- Mg2CdZnSe4 (P3m1): PBEsol elastic-constant Debye temperature TD 218.1 K
- AgN₂P (I4̄2d): M06 theoretical direct gap Eg,dir 4.956 eV
- HfLuNZr₂ (P4/mmm): optB88-vdW density of states N(E) averaged over approximately EF ± 0.2 eV 0.942 states/eV per atom
- HfMg₃Sc₄ (P4/mmm): PET-OMat-S (machine-learned potential) minimum optical phonon frequency ω_min at the Γ point (imaginary modes negative) 58.83 cm⁻¹
- cubic cesium calcium bromide: AM05 atomic volume 37.3 Å^3/atom
- AgAu₃Nb (Cm): PET-OMat-S (machine-learned potential) E_form 0.00 eV atom⁻¹
- InGaTe2 (P3m1): r²SCAN+D3(BJ) E_form -0.41 eV atom⁻¹
- ordered Cs₀.₅Rb₀.₅LiHgS₂ (Cmm2): vdW-DF3-opt2 atomic volume 26.2 Å^3/atom
- AuGe₂LaMg (I4̄m2): r2SCAN resistivity ρ at 300 K 94.5 μΩ cm
- HgNa₂SiTe₄ (I4̄2m): MACE-MPA-0 (machine-learned potential) bulk modulus K 22 GPa
- AgAuSn₈ (C222), +2% biaxial strain parallel to (100): r2SCAN a-axis lattice constant 6.365 Å, unit-cell edge length b 12.39 Å, c lattice constant 6.642 Å, D_calc 7.951 g/cm³, avg. NN distance rNN 2.904 Å, shortest Au–X distance (X in the first shell) 2.896 Å
- Hf₅Sc (P6̄2m): PET-OMAD-S (machine-learned potential) minimum optical phonon frequency ω_min at the Γ point (imaginary modes negative) 86.05 cm⁻¹
- Ag₂SbTi (P4/mmm): LDA density of states N(E) averaged over approximately EF ± 0.2 eV 0.633 states/eV per atom, average Fermi velocity 3.594 10⁵ m/s
- SnGeSiO6 (P312), -1.5% biaxial strain in the (0001) plane: SevenNet-l3i5 (machine-learned potential) atomic volume 9.8 Å^3/atom
- CuO₄V₂ (Fd3̄m): PBEsol (remark: not the ground state) minimum optical phonon frequency ω_min at the Γ point (imaginary modes negative) -97.62 cm⁻¹
- CN₅Zr₆ (P3̄m1), cell parameters taken from Ti₆CN₅: r²SCAN+SOC density of states N(E) averaged over approximately EF ± 0.4 eV 0.236 states/eV per atom
- Ca₃O₄V (Cmmm): HISS (remark: not the ground state; doubtful) harmonic mean of the directional hole effective masses 7.948 mₑ
- HfS₆Zr₂ (C2/m): r2SCAN CBM effective mass 0.62 mₑ
- K2AuH (R-3m): WC theoretical bandgap 1.81 eV
- O₆PbSr₂Zr (R3): PBEsol atomic volume 14.2 Å^3/atom
- Mg₅Pd₂Sr (Immm): PBEsol E_form -0.40 eV atom⁻¹
- Pb₄S₄SeSn (R3̄m): PET-MAD-S 1.6 (machine-learned potential) E_form -0.64 eV atom⁻¹
- CoMoSi (P6̄2m), cell parameters taken from TiCoSi: AM05 (remark: doubtful: the average over energy may be far from the value at the Fermi level itself, and can even change the other way) density of states N(E) averaged over approximately EF ± 0.2 eV 1.221 states/eV per atom
- ordered In₀.₅Al₀.₅P₀.₂₅As₀.₇₅ (P3m1): HSE06 theoretical bandgap 1.55 eV